Within r²SCAN, Pu3Pd4 (R-3) is found to have a mean Bader basin volume (Pu) of 20.8 Å³ and a mean Bader basin volume (Pd) of 22.0 Å³. Within r²SCAN+rVV10, MnCrS₄ (No. 12) is found to have an absorption of a small sphere in water (400 to 700 nm) of 13 μm²/μm³ and an absorption of a small sphere in water (700 to 1350 nm) of 8.4 μm²/μm³. FeAu₃ (No. 123) was studied in r²SCAN, where its mean Bader basin volume (Fe) equals 10.9 Å³ and its mean Bader basin volume (Au) equals 18.2 Å³. Within r²SCAN, Ru₂NbIn (No. 123) is found to have a reflectance (450 nm) of 54 %, a reflectance (550 nm) of 58 %, a reflectance (633 nm) of 57 % and a reflectance (650 nm) of 56 %. Rb2YOsO6 (Fm-3m) was studied in r²SCAN, where its field gradient Vzz (Rb) equals 0.02 ×10²¹ V/m², its field gradient Vzz (Y) equals -0.03 ×10²¹ V/m², its field gradient Vzz (O) equals 4.05 ×10²¹ V/m², its field gradient's asymmetry (O) equals 0.03, its quadrupole coupling size (O) equals 2.51 MHz and its highest NQR line (O) equals 0.752 MHz. BaAgAl (No. 12) was studied in r²SCAN, where its electrons per atom (filled shells, Ba 5p) equals 6.0, its band centre from the Fermi level (filled shells, Ba 5p) equals -14.09 eV, its electrons per atom (filled shells, Ag 4d) equals 9.8, its band centre from the Fermi level (filled shells, Ag 4d) equals -5.11 eV, its electrons per atom (filled shells, Al 3p) equals 2.8 and its band centre from the Fermi level (filled shells, Al 3p) equals -2.10 eV. V5Ru6Pd (Immm) was studied in r²SCAN, where its mean Bader basin volume (V) equals 9.2 Å³, its mean Bader basin volume (Ru) equals 16.9 Å³ and its mean Bader basin volume (Pd) equals 15.4 Å³. Within r²SCAN+U, RbMn3FeO8 (Cm) is found to have a distance to the next valence band of its spin of 0.17 eV.